lanthanum manganese gold germanide (LaMnAuGe2) in I-4m2 by DFT (r2SCAN) -> unscreened free-electron (Drude) plasma energy 3.43 eV, lowest plasmon frequency 13.86 eV, solar absorptance αs (opaque) 49 %, daylight transmission at 10 nm thickness 22 %, width of the energy range where the principal components of Re ε differ in sign 0.00 eV, mean interband ε″ (800–2500 nm) 25
radium iron osmium oxide (RaFeOsO6) in P312 by r2SCAN+U -> density of states effective mass for electrons 3.3 mₑ, Nc at 300 K 1.5e+20 cm⁻³, spacing of the two lowest conduction bands in the spin channel of the CBM 0.61 eV, hole mass 9.0 mₑ, valence band DOS mass 11 mₑ, effective density of states at the valence band edge at 300 K 8.7e+20 cm⁻³